| Crystal | Space group | Functional | Remark | Energy of mixing from AgAuS and AgAuSe in the P21/m structure [meV/atom] |
|---|---|---|---|---|
| ordered AgAuSe0.25S0.75 | Cm | PET-OMat-S+D3(BJ) (machine-learned potential) | doubtful: the cell and its end members may not have kept one structure | 4.122 |